Simulation summary

DFT (r2SCAN) predicts that tetragonal Mg₄AuGa₃ in P4/mmm has a resistivity times mean free path along worst axis of 9.05 ×10⁻¹⁶ Ω m².
DFT (r2SCAN) gives hexagonal HfZnAl in P-6m2 a states at the Fermi level of 0.31 per eV per atom.
DFT (r2SCAN) predicts that cubic Mn₄Al₁₃Si₄ in F-43m has an electrons per atom (filled shells, Mn 3d) of 6.2, a band centre from the Fermi level (filled shells, Mn 3d) of -2.32 eV, an electrons per atom (filled shells, Al 3p) of 2.1, a band centre from the Fermi level (filled shells, Al 3p) of -4.55 eV, an electrons per atom (filled shells, Si 3p) of 2.9 and a band centre from the Fermi level (filled shells, Si 3p) of -4.56 eV.
DFT (r2SCAN) predicts that tetragonal MgNiIn₅ in P4/mmm has a mean interband ε2 from 800 to 2500 nm of 55.
r2SCAN+U predicts that tetragonal Cr₂AsO₆ in P4₂/mnm has a states at the Fermi level of 0.22 per eV per atom.
DFT (r2SCAN) gives monoclinic Y₆ZnSe₅ in C2/m a width of hyperbolic range of 0.00 eV and a mean interband ε2 from 800 to 2500 nm of 17.
DFT (r2SCAN) gives monoclinic Y₂Fe₂Si₂B in C2/m a log moment slope with log volume of 4.57 and a hydrostatic bulk modulus of 100 GPa.
r2SCAN+rVV10 gives monoclinic K₂MgPa₂Se₆ in C2/m a field gradient Vzz (K) of -1.42 ×10²¹ V/m², a field gradient's asymmetry (K) of 0.04, a quadrupole coupling size (K) of 2.08 MHz, a highest NQR line (K) of 1.04 MHz, a field gradient Vzz (Mg) of -0.37 ×10²¹ V/m² and a field gradient's asymmetry (Mg) of 0.18.